Computed values

- (110)-oriented tetragonal LaTa$_2$Fe$_3$ surface in P4/mmm, t$_{film}$ = 6.4 Å: DFT-PBEsol work function 3.63 eV
- (100)-oriented tetragonal UOSe surface in P4/nmm, t$_{film}$ = 7.6 Å: DFT-PBEsol net magnetic moment 0.67 μB/atom
- monoclinic In$_3$Al$_2$P$_5$ in C2: DFT-r2SCAN hole mass (harmonic mean over directions) 0.275 m_e
- tetragonal Ba$_3$SiO$_5$ in I4/mcm, substitutional Ti impurity at the Ba site (8-fold site), substitution level 1/12: r2SCAN+D3(BJ)-ATM+SOC substitution energy 2.78 eV
- monoclinic Mg$_2$HfZrN$_4$ in P2/m, substitutional Y impurity at the Zr site, substitution level 1/4: DFT (LDA) (remark: doubtful: it includes the strain energy of another functional's geometry) substitution energy 2.19 eV
- L12 MnPt3 in Pm-3m, Ti substituting for Mn, 1 in 8: DFT-PBEsol (remark: doubtful) density of states within about 0.4 eV of the Fermi level 0.748 states/eV per atom
- (11-20)-oriented trigonal In$_2$GaPSb$_2$ surface in P3m1, t$_{film}$ = 8.7 Å: DFT-HSE06 computed band gap 1.41 eV
- trigonal InGa$_3$Se$_2$S$_2$ in P-3m1, neutral Ga vacancy defect (next to 1 In and 3 S), simulation box of 48 atoms: rVV10 (remark: doubtful) net spin moment of the cell 0.369 μB, largest spin moment on one atom 0.030 μB